First-principles data

Calculations on dissolved Hf in ZrB2 [#191] (element-rich limits at μ_i = μ_i(pure element) or where a vacancy formation energy reaches zero, other compounds neglected) with RPBE on r2SCAN geometries (remark: the same calculation in r2SCAN missed its lab check; may not be converged with the cell's size; this route is in doubt) yield an equilibrium activation energy for diffusion by the Zr vacancy mechanism, relative to its most stable site (Zr-rich limit) of 10.98 eV and an equilibrium activation energy Q for diffusion via Zr vacancies in the B-rich limit, measured from its lowest-energy site of 7.99 eV.
Calculations on dissolved Cu in ZrSi2 [#63] (element-rich limits at μ_i = μ_i(pure element) or where a vacancy formation energy reaches zero, other compounds neglected) with optB86b-vdW on r2SCAN geometries (remark: the same calculation in r2SCAN missed its lab check) yield an equilibrium activation energy for diffusion by the Zr vacancy mechanism, relative to its most stable site (Zr-rich limit) of 11.13 eV, an equilibrium activation energy Q for diffusion via Si vacancies in the Zr-rich limit, measured from its lowest-energy site of 1.40 eV, an equilibrium activation energy Q for diffusion via Zr vacancies in the Si-rich limit, measured from its lowest-energy site of 6.10 eV and an equilibrium activation energy for diffusion by the Si vacancy mechanism, relative to its most stable site (Si-rich limit) of 2.40 eV.